Calculated properties

We ran ωB97M-V//ωB97X-D3(BJ) on the gas-phase ion-pair formation e⁻ + GeMeBr3 → GeMeBr2⁺ + Br⁻ + e⁻ (remark: not checked against measurements) and found that its thermochemical reaction threshold ΔE(0 K) is 7.51 eV. When the gas-phase ion-pair formation e⁻ + BMe(NMe2)2 → BMe(NMe2)⁺ + NMe2⁻ + e⁻ is calculated with B2GP-PLYP-D3(BJ)//ωB97X-D3(BJ) (remark: not checked against measurements), the thermochemical reaction threshold ΔE(0 K) is 9.74 eV. When dissociative electron ionisation of an isolated V(O)H2 molecule giving neutral V(O)H, H⁺ and 2 outgoing electrons is calculated with r2SCAN-D4//ωB97X-D3(BJ) (remark: not checked against measurements), the thermochemical reaction threshold ΔE(0 K) is 16.19 eV. When dissociative electron ionisation of an isolated GaHCl2 molecule giving neutral GaHCl, Cl⁺ and 2 outgoing electrons is calculated with B2GP-PLYP-D3(BJ)//ωB97X-D3(BJ) (remark: not checked against measurements), the thermochemical reaction threshold ΔE(0 K) is 17.20 eV.